Computed values

1. Zn(GeH3)⁺ formation from gas-phase Zn(GeH3)Cl (e⁻ + Zn(GeH3)Cl → Zn(GeH3)⁺ + Cl + 2e⁻): PBE0-D3(BJ)//ωB97X-D3(BJ) (remark: not checked against measurements) Eth (thermochemical, 0 K) 11.34 eV